We ran r²SCAN+rVV10 on a surface N atom (bonded to 3 Si, and to C of the adsorbate; 1.4 Å below the adsorbate-free surface's top heavy atom) beside intact adsorbed MeCHO on amorphous Si3N4 with areal densities of 4.3 × 10¹⁴ NH2/cm² and 4.3 × 10¹⁴ NH/cm² (θ = 0.86 nm⁻²) (remark: one small patch, and a learned potential made the glass; the surface is metastable, as it has a lower form; at best metastable, as a reacted form is lower) and found that its N-Si bond length (min) is 1.85 Å, its longest N–Si bond is 1.92 Å and its nitrogen–carbon bond distance to the adsorbate is 1.53 Å.